DFT results

[r2SCAN] orthorhombic As1 Ba2 Fe4 P3 (Amm2, No. 38): minimum spin-wave velocity = 25 km/s